Simulation summary

Within OFR2, Cs2K2Ta3BiO12 in Fmmm (remark: doubtful: it includes the strain energy of another functional's geometry) is found to have a formation energy referenced to the Im3̄m phases of K₄Ta₃BiO₁₂ and Cs₄Ta₃BiO₁₂ of 6.653 meV/atom.